Calculated properties

* Fe6GaGe [P-6m2, no. 187]: DFT (PBEsol) lowest zone-center optical phonon frequency (negative if imaginary) 137.6 cm⁻¹, R(589 nm) 60.07 %, refractive index at a wavelength of 193 nm 1.824
* SrBi2SnO6 [R3, no. 146], -2.4% biaxial strain in the (10-10) plane: PET-OMAD-S (machine-learned potential) E_strained − E_unstrained 7.423 meV per atom, average in-plane stress (σ_xx + σ_yy)/2 (tensile > 0) -1.083 GPa
* ZrNbW [Imma, no. 74]: PET-OMAD-S (machine-learned potential) E_form -0.03 eV/atom
* Na2CoF2Cl2 [C2/m, no. 12], spins 90° spiral: hybrid DFT (HSE06) largest atomic spin magnetic moment 2.707 Bohr magnetons
* MnCu3Fe6Al6 [C2, no. 5], +1% biaxial strain in the (010) plane, other dimensions held: DFT (PBEsol) magnetic moment 0.20 Bohr magnetons per atom
* Ti5Co2 [C2/c], +1% uniaxial strain along [010]: DFT (r2SCAN) atomic volume 15.3 Å³/atom
* ZnTiO3 [R-3, no. 148], R-3 order with 38% unlike pairs: rigid-ion Morse (force field) relative energy taking the R-3 atomic ordering with 25% unlike-species pairs as zero 52.81 meV per atom
* CoRu2Au [P4/mmm, no. 123]: r²SCAN+rVV10 (remark: doubtful) E_form 0.35 eV/atom
* Cr2Ru [Fd-3m, no. 227]: hybrid DFT (HSE06) (remark: doubtful: it includes the strain energy of another functional's geometry) E_form 0.78 eV/atom
* B8 BaO, on the lattice of RaO: DFT (r2SCAN) mean nearest-neighbour distance 2.834 Å, average nearest-neighbor distance at the 6-coordinate Ba site 2.834 Å
* W3Cr3C2N4 [P3m1, no. 156]: MACE-MPA-0 (machine-learned potential) lowest zone-center optical phonon frequency (negative if imaginary) -138.1 cm⁻¹
* MoCo2Al [Fm-3m]: EAM (force field) lowest zone-center optical phonon frequency (negative if imaginary) 172.8 cm⁻¹
* V3Pd2Pt [P4/mmm, no. 123]: DFT (PBEsol) atomic volume 13.7 Å³/atom
* TiRhCoIn [I-4m2, no. 119]: PET-OMat-S (machine-learned potential) E_form -0.43 eV/atom
* CoPdSi2 [Pmc21, no. 26]: MACE-MPA-0 (machine-learned potential) G_H 70.69 GPa, Hill-averaged Young's modulus 184.8 GPa, Hill-averaged Poisson ratio 0.307, longitudinal acoustic velocity (polycrystalline average) 6.017 km s⁻¹, polycrystalline shear wave velocity 3.176 km s⁻¹, θ_D from the mean sound velocity 448.2 K
* NbWMoSe6 [P3m1, no. 156]: PBEsol+DMFT largest long-lived d-shell local moment in the paramagnetic state 0.232 Bohr magnetons, largest unscreened (instantaneous) d-shell local moment 1.765 Bohr magnetons, quasi-particle mass in units of the bare band mass 1.131
* TiZnCd2In3 [C2/m, no. 12]: vdW-DF density of electronic states g(E) within roughly 0.2 eV on either side of the Fermi level 0.360 states/eV per atom
* CIN [Pmmn]: rVV10 atomic volume 25.6 Å³/atom
* SrAuO2 [C2/m, no. 12], -0.5% uniaxial strain along [010]: DFT (r2SCAN) E_strained − E_unstrained 0.235 meV per atom, σ (uniaxial, tension positive) -0.770 GPa
* RuCu2Al3 [P-3m1, no. 164]: DFT (r2SCAN) E_form -0.44 eV/atom
* Sn9Si2C [P3m1, no. 156], -1.6% uniaxial strain along [1-100]: DFT (r2SCAN) ⟨ε_⊥⟩ 0.394 %
* ordered Pd4Te0.5Se0.5 [C2, no. 5], -1% biaxial strain in the (001) plane: hybrid DFT (HSE06) theoretical band gap 0.00 eV
* SrZrF6 [Fm-3m], on the lattice of SrTiF6: DFT (r2SCAN) theoretical band gap 8.08 eV
* Mg3Y4Co2 [P2/m]: DFT (r2SCAN) unit-cell parameter a 7.530 Å, cell length b 3.690 Å, lattice parameter c 8.245 Å, mass density 4.215 g/cc, mean nearest-neighbour distance 2.763 Å, cell angle beta (conventional cell) 110.0 deg